compound & symmetry & system & method & remark & result \\
\hline
single chlorine solute atom on a substitutional site 3.6 Å below the (100) surface of copper & - & - & r2SCAN+rVV10 on rescaled rev-vdW-DF2 geometries & the same calculation in rev-vdW-DF2 missed its lab check on pure metals & substitutional formation energy E$_{f}$ (μ_Cl from gaseous HCl minus 1/2 H$_{2}$, μ_Cu from bulk solid Cu) 2.52 eV; seg. energy (ref. like site at depth 5.4 Å, negative favors this site) 0.14 eV \\
low quartz (SiO$_{2}$) & - & Ge$_\text{Si}$–V$_\text{O}$, charge +1, spin 1/2, about C1 symmetry, nucleus: Si with 4 O at 1.61 to 1.62 Å, 3.11 Å from the atom with the most spin & r2SCAN on HSE06 geometries & this charge is never the stable one; the isotropic part lacks core polarization & ²⁹Si isotropic hyperfine coupling constant -29.7 MHz; ²⁹Si anisotropic hyperfine parameter b (with A∥ = a + 2b) -2.36 MHz \\
6-atom copper nucleus on the clean α-MoO$_{3}$(010) surface & - & adsorption only, no surface reaction & r2SCAN+rVV10 & this method missed its lab check; may include a change of the surface itself & energy of the heaped or upright form less the flat-lying form 0.20 eV \\
corundum (Al$_{2}$O$_{3}$) & - & Si$_\text{Al}$–O$_\text{i}$, lowest-energy structure taken separately for each charge & DD-r2SCAN & not checked against measurements & E(-/3-) - E$_{VBM}$ 8.71 eV; pressure coefficient of the (-1/-3) charge transition level with respect to the valence band edge 42 meV/GPa; rate of change with pressure of E$_{C}$ − E$_{T}$ for the (-1/-3) level 8 meV/GPa \\
TiB$_{2}$(0001)/w-AlN(0001)/TiB$_{2}$(0001) junction in short circuit with B termination of both electrodes & - & abrupt single-domain model, 8 cation planes across the film, AlB$_{2}$-type TiB$_{2}$ lattice-matched to the film by strain, polarization pointing toward higher plane numbers & r2SCAN+rVV10 & not checked against measurements & Bader charge averaged over the cations in cation plane 7 2.40 e; Bader charge averaged over the cations in cation plane 8 2.35 e \\
amorphous In-Ga-Zn oxide (In:Ga:Zn = 1:3:2) & - & O atom (bonded to 3 Ga; 3.77 Å from the defect) at interstitial H (charge -1; as a hydroxyl; nearest metals Ga at 2.4 Å, Zn at 2.5 Å, In at 3.1 Å, Ga at 3.4 Å and Zn at 3.7 Å) & LAK on r2SCAN geometries & such values missed their lab check; a learned potential made the glass; it may ionize in a larger cell; metals trap two of the electrons, and in HSE06 such forms are almost never as stable as charge +1 & ¹⁷O quadrupole coupling constant (C_Q) 5.48 MHz \\
a-In-Ga-Zn-O (In:Ga:Zn = 2:3:1) containing an H_i defect & - & simulation cell of 174 atoms, sample ID 3, Fermi level at the conduction band bottom, energies vs. ½H$_{2}$ & DD-PBE0 & a learned potential made the glass; the activation energy is too high, to judge by measurements & combined formation (lowest) and long-range migration energy, E$_{f}$ + E$_{b}$, in the +1 charge state 0.93 eV \\
gas-phase dissociation LaCp → La + Cp & - & - & CCSD(T)//ωB97X-D3(BJ) & not checked against measurements; a ground state's spin is unsure; spin-contaminated; an atom's spin-orbit lowering may be too small & bond strength (BDE, 0 K) 4.10 eV \\
otherwise bare Si(001)-2×1 with one Sn atom paired with the first atom in its dimer & - & reaction Cl* + H* → HCl(g) (recombinative desorption) at neighbouring atoms of two dimers in one row (Si-Cl and Si-H), lateral cell area of 2.36 nm² & HSE06-D3(BJ)//r2SCAN+rVV10 & r2SCAN+rVV10 missed its lab check on barriers; no saddle was found & activation energy 2.63 eV \\
amorphous InGaZnO4 (cooled at 3 K/ps) & - & Zn atom (neighbours O at 1.94, 2.00, 2.04 and 2.14 Å; H at 1.66 Å; nearest metal Ga at 2.80 Å; 1.66 Å from the defect) at interstitial H (charge 0; as H on metal; nearest metals Zn at 1.7 Å, Ga at 2.2 Å, Ga at 2.7 Å, In at 2.9 Å and Zn at 3.2 Å) & HSE06 on r2SCAN geometries & a learned potential made the glass; the isotropic part lacks core polarization; this form is never the stable one in HSE06 & ⁶⁷Zn isotropic hf coupling -39.4 MHz; ⁶⁷Zn hyperfine principal value (smallest in magnitude) -17.3 MHz; intermediate-magnitude principal value of the ⁶⁷Zn hyperfine tensor -42.0 MHz; largest-magnitude principal value of the ⁶⁷Zn hyperfine tensor -59.1 MHz \\
AlMe3 adsorbed on bare TiC(100) & - & coverage 0.82 per nm², intact & r2SCAN+rVV10 & this method missed its lab check; counts from the monomer, though the vapour can be largely dimers & adsorbate binding energy E$_{b}$ (more negative = stronger binding) -1.92 eV \\
V_O near the a-Al$_{2}$O$_{3}$/a-InGa$_{3}$Zn$_{2}$O$_{8}$ interface & - & 1.2 Å into the amorphous Al2O3 from interface 1, total charge 0, reaction: the O vacancy + H2 → 2 H on its cations & RPBE + transition-state theory with a kT/h prefactor & one path at one site in one model; not checked against measurements & base-10 logarithm of the zero-point-corrected forward rate in s⁻¹ at 125 °C 5.7; base-10 logarithm of the zero-point-corrected forward rate in s⁻¹ at 400 °C 8.9 \\
N occupying the oxygen site in amorphous 2:1:3 In-Ga-Zn oxide & - & O site with bonds to Zn (1.88, 1.92 Å) and In (2.04 Å) before defect formation, ε$_{F}$ at the CBM, μ = ½E(N$_{2}$) and ½E(O$_{2}$) & DD-PBE0 & a learned potential made the glass; not checked against measurements, and a related check on crystals missed; one site in one model; includes a lasting rearrangement of the glass & defect formation energy, q = +1 4.67 eV \\
Sb-for-Sn substitution in a freestanding 1T-phase SnS$_{2}$ monolayer & - & - & HSE06 & such sites, shapes and spins missed their lab check & N_↑ − N_↓ (q = +1) 0.0 μB; Sb–S bond length to the nearest neighbor (q = +1) 2.51 Å; net Bader charge of Sb in the +1 charge state 1.80 e; N_↑ − N_↓ (q = 0) 1 μB; Sb–S bond length to the nearest neighbor (q = 0) 2.61 Å; net Bader charge of Sb in the 0 charge state 1.54 e \\
amorphous 1:1:2 indium-gallium-zinc oxide & - & O atom (bonded to 2 In and 2 Zn; to 2 In and 1 Zn without the defect; 3.01 Å from the defect) at interstitial H (charge -1; as a hydroxyl; nearest metals Ga at 2.5 Å, In at 2.7 Å, Ga at 2.8 Å, In at 3.0 Å and Zn at 3.1 Å) & r²SCAN & such values missed their lab check; a learned potential made the glass; the structure isn't a minimum in HSE06; metals trap two of the electrons, and in HSE06 such forms are almost never as stable as charge +1; includes a lasting rearrangement of the glass & ¹⁷O quadrupole coupling constant (C_Q) 2.52 MHz; EFG tensor asymmetry 0.61 \\
hybrid organosilica glass (SiCOH) with CH$_{2}$ substituted for one in four bridging oxygens (simulation cell Si$_{32}$C$_{16}$O$_{48}$H$_{32}$) & - & reaction Si-C + HCl → Si-Cl + H-C of one molecule with one Si-C bond, scission of a representative 1.85 Å bond, with 2 O and 2 C around the attacked silicon and 2 H and 2 Si around the leaving carbon, whose other bonds lie 110°, 110° and 111° from it & PBE0-D3(BJ) on r2SCAN+rVV10 geometries & the same calculation in r2SCAN+rVV10 missed its lab check on reaction energies; the glass is a bond-switching model & energy change on reaction, starting from the free gas and the gas-free glass (negative when favoured) -0.10 eV \\
β-Si$_{3}$N$_{4}$ & - & Au$_\text{Si}$ center, spin-polarized, total moment 0 μB at charge state -1 and 1 μB at charge state -2, not the lowest-energy structure but a metastable one at charge state -2 & r²SCAN & the spin is unsure; such values missed their lab check & ΔE$_{rel}$ at q = -1, initial geometry q = -2 0.55 eV; Huang–Rhys S of the final charge state -1 after a vertical transition at the geometry of charge state -2 9.6; effective harmonic phonon energy of the q = -1 potential energy curve in the -1/-2 configuration coordinate diagram 42 meV; ΔE$_{rel}$ at q = -2, initial geometry q = -1 0.56 eV; Huang–Rhys S of the final charge state -2 after a vertical transition at the geometry of charge state -1 10; effective harmonic phonon energy of the q = -2 potential energy curve in the -1/-2 configuration coordinate diagram 42 meV \\
AlMe2(OiPr) adsorbed on Ir(111), with a quarter layer of O in fcc hollows (2×2) & - & undissociated, 0.98 molecules/nm² & vdW-DF2 & at best metastable, as a reacted form is lower in r2SCAN+rVV10 & shortest Al-O bond length between adsorbate and surface 1.90 Å \\
amorphous gallium zinc oxide with an atomic Ga:Zn ratio of 1:2 & - & O atom (bonded to 1 Ga and 3 Zn; 2.81 Å from the defect) at interstitial H (charge +1; as a hydroxyl; nearest metals Zn at 2.5 Å, Zn at 2.5 Å, Zn at 2.7 Å, Zn at 2.9 Å and Zn at 3.2 Å) & HSE06 on r2SCAN geometries & such values missed their lab check; a learned potential made the glass; includes a lasting rearrangement of the glass & ¹⁷O quadrupole coupling constant (C_Q) 3.64 MHz \\
gas-phase dissociation SiEtF2⁻ → SiF2⁻ + C2H5 & - & - & ωB97M-V//ωB97X-D3(BJ) & not checked against measurements & dissociation energy at 0 K 2.98 eV \\
isolated neutral Tc–Hf atom pair & - & most stable electronic state found within the spin-unrestricted approach & scalar-relativistic r2SCAN & - & mean-square total spin ⟨S²⟩ at a distance of 0.8 Å 0.76; mean-square total spin ⟨S²⟩ at a distance of 0.9 Å 0.75; mean-square total spin ⟨S²⟩ at a distance of 1 Å 0.75; mean-square total spin ⟨S²⟩ at a distance of 1.1 Å 0.75; mean-square total spin ⟨S²⟩ at a distance of 1.2 Å 0.75; mean-square total spin ⟨S²⟩ at a distance of 1.3 Å 0.75 \\
amorphous 5:1:6 indium-gallium-zinc oxide & - & O atom (bonded to 4 Zn; 3.41 Å from the defect) at an O vacancy (charge +2; the missing O was bonded to 2 In and 2 Zn; nearest metals Zn at 2.0 Å, Zn at 2.4 Å, In at 2.4 Å, In at 2.7 Å and Zn at 3.0 Å) & r²SCAN & not checked against measurements; a learned potential made the glass; without the cell's charged background, about 0.2 eV higher per unit of positive charge; with the core hole its sign may differ & initial-state oxygen 1s core-electron binding energy minus its mean value in the film without defects 0.24 eV; change in the atom's initial-state O 1s binding energy on introducing the defect 0.37 eV \\
4H-SiC & - & Ga$_\text{Si}$ center, S = 1/2 defect in 4H, Q = 0, occupying Si_h, ~C1 symmetry & DD-PBE0 on HSE06 geometries & - & combined contribution of all carbon atoms to the net spin magnetisation 0.93 electrons; combined contribution of all gallium atoms to the net spin magnetisation 0.03 electrons; combined contribution of all silicon atoms to the net spin magnetisation 0.04 electrons \\
hexagonal La2O3 & P-3m1 & vacancy of La, charge 0, spin 1/2, about C1 symmetry, nucleus: La with 8 O at 2.32 to 2.91 Å, 2.84 Å from the atom with the most spin & HSE06 & a lower, rearranged state exists; the state is in doubt & integrated spin magnetization in the atom's Voronoi volume -0.001 electrons; integrated d spin density inside the atomic PAW sphere -0.001 electrons \\
Ru monomer on Nb(100) & - & - & r2SCAN+rVV10 & this method missed its lab check on metal adatoms & adatom binding energy relative to the free atom (negative = bound) -7.421 eV \\
gaseous ZrCp(NMe2)2 & - & name: (cyclopentadienyl)bis(dimethylamido)zirconium & binary-encounter-Bethe (BEB) theory on Hartree-Fock orbitals with an ωB97M-V threshold & not checked against measurements; Hartree-Fock's electronic state may differ from DFT's & total electron impact ionisation cross-section at 50 eV 29.9 Å²; total electron impact ionisation cross-section at 70 eV 31.5 Å²; total electron impact ionisation cross-section at 100 eV 30.6 Å²; total electron impact ionisation cross-section at 200 eV 24.2 Å²; total electron impact ionisation cross-section at 500 eV 14.1 Å²; total electron impact ionisation cross-section at 1000 eV 8.57 Å² \\
anatase TiO2 with 1 Y for Ti and 1 F for O in 16 formula units & - & lowest arrangement found, stress-free, space group Pm & r2SCAN+rVV10 & not checked against measurements & normalised weight w_O at the valence band edge 0.96; Ti character of the CBM 0.97 \\
the gas-phase dissociative ionization e⁻ + AlH(NEt2) → AlH⁺ + NEt2 + 2 e⁻ & - & - & PBE0-D3(BJ)//ωB97X-D3(BJ) & not checked against measurements & thermodynamic energy threshold E$_{thr}$ at 0 K 10.60 eV \\
aqueous GeF$_{3}$-H + HF$_{2}$⁻ reaction (Ge-H bond broken) & - & extra explicit waters: 3, etchant: 1 M, mechanism: associative & PBE0-D3(BJ)/SMD//B3LYP-D4 & this method missed its lab check; no saddle was found, so a constrained structure stands in for it; in ωB97M-V/SMD it lies below a neighboring minimum, so is no barrier from that side & free energy of the Ge–F bond-forming transition state TS1 relative to the isolated reactants at 25 °C 33.0 kJ/mol \\
Pbcn-phase ZrO$_{2}$:Mo (Mo on 12.5% of cation sites) with compensating cation vacancies on 6.25% of cation sites & - & relaxed lattice parameters and positions (zero stress), one Zr$_{26}$Mo$_{4}$O$_{64}$ SQS, no configurational averaging & HSE06 on r2SCAN+rVV10 geometries & not checked against measurements & HOMO offset relative to the polar orthorhombic Pca2_1 phase, with levels aligned at the anions -0.03 eV; conduction band edge relative to that of the polar Pca21 phase, with levels aligned at the anions -0.40 eV \\
heavily Ga-doped ZnO (P6₃mc) at a doping level of 8.8×10²⁰ cm⁻³ (2.08% of Zn replaced) & - & periodic neutral impurities, r2SCAN lattice of the undoped host, spin-orbit coupling neglected & TASK on r2SCAN geometries & the same calculation in HSE06 missed its lab check & Fermi level relative to the valence band maximum 2.975 eV; upward shift of the absorption onset energy 1.027 eV; m*$_{e}$,opt 0.431 m_0; bare free-carrier plasmon energy 1.68 eV \\
HfO2 & Pca21 & vacancy of Hf, charge -1, spin 1/2, about C1 symmetry, nucleus: Hf with 7 O at 2.06 to 2.39 Å, 3.23 Å from the atom with the most spin & PBEsol on HSE06 geometries & the state is in doubt; the electron may be partly the host's own & integrated spin magnetization in the atom's Voronoi volume -0.003 electrons \\